Crystal  Symmetry  Case  Theory  Remark  Result
PtCu5Al4  No. 156  -  DFT-PBEsol  -  cell volume per atom 13.5 Å³ per atom
Nb4Ga3  No. 139  -  PET-OMat-S (machine-learned potential)  -  G_VRH 27.08 GPa; E_Hill 76.13 GPa; C11 187.6 GPa; C12 120.4 GPa; C13 91.62 GPa; C33 229.1 GPa
Ba2Ga3Al4Ge  No. 115  (001) plane strained biaxially by +3%  DFT-PBEsol  -  cell volume per atom 22.9 Å³ per atom
BaMn2PSb  I4mm  spins alternating (110) planes  DFT-PBEsol  doubtful: the average over energy may be far from the value at the Fermi level itself, and can even change the other way  electronic density of states near the Fermi level (within about 0.4 eV) 0.832 states/eV per atom
ordered LuSe0.8S0.2  No. 139  -  PET-OMAD-S (machine-learned potential)  -  C44 13.02 GPa; Hill-averaged Poisson ratio 0.340; longitudinal acoustic velocity (polycrystalline average) 3.311 km/s; transverse sound velocity v_t of the polycrystalline aggregate 1.629 km/s; θ_D from the mean sound velocity 196.5 K
HfNbF6  I4/mmm  -  MACE-MPA-0 (machine-learned potential)  -  cell volume per atom 19.2 Å³ per atom
Ta4Ir5P5  No. 82  at 4 gigapascals  DFT-HSE06  -  cell volume per atom 17.3 Å³ per atom
C6Cl4O6Ru2  No. 12  at 2 gigapascals  TASK  -  m_e* 2.69 m_0
SnZrTi2O8  P422  -  DFT-r2SCAN  -  median optical transition energy E_med 6.872 eV
PbSO3  No. 11  shear strain of +2.4% between the [010] and [100] directions  LAK  -  m_e* 0.70 m_0
ordered Sc0.25Al0.75N  No. 160  -  DFT-r2SCAN  -  theoretical density 3.314 g cm⁻³; avg. NN distance r_NN 1.913 angstrom; a-axis length 3.166 angstrom; lattice parameter c 31.51 angstrom; average distance from the Sc site to its 4 nearest neighbors 2.051 angstrom
HfVS3Te  No. 156  (0001) plane strained biaxially by +1.5%  DFT-PBEsol  -  net magnetic moment μ 0.19 μB per atom
ordered In0.25Al0.75Sb0.25As0.75  No. 156  +2% biaxial strain in (0001), no Poisson relaxation  DFT-HSE06  -  calculated min. direct gap 1.013 eV; strain energy per atom 9.915 meV per atom; mean biaxial stress (tension positive) 2.924 GPa
TiSeO5  C2/c  on the lattice of MnSeO5  DFT-r2SCAN  -  calculated E_gap 2.63 eV
ordered YSc0.5In0.5N2  No. 119  -  PET-MAD-S 1.6 (machine-learned potential)  -  G_VRH 112.8 GPa; E_Hill 278.4 GPa; C11 316.8 GPa; C12 89.53 GPa; C13 109.2 GPa; C33 321.9 GPa
zincblende MgTe  -  at 3 gigapascals  DFT-PBEsol  -  m_e* 0.36 m_0